DFT results

formula & space group & case & theory & peak power factor with electrons at 600 K for 10 fs [μW/(cm K²)] & peak power factor with electrons at 600 K for 10 fs along the best axis [μW/(cm K²)] & ratio of the best axis's peak power factor with electrons at 600 K to the worst axis's at that doping & Seebeck coefficient with 10²¹ holes per cm³ at 600 K from the bands alone [μV/K] & conductivity mass with 10²¹ holes per cm³ at 600 K [mₑ] & complexity factor with 10²¹ holes per cm³ at 600 K \\
\hline
Cd4ZnSe5 & R3m & temperature: 600, bands: hse06, doping: 21 & Boltzmann transport at a constant relaxation time (r2SCAN's bands fitted to HSE06's, without spin-orbit coupling) & 3.7 & 3.7 & 1.0 & 106.2 & 1.15 & 2.2 \\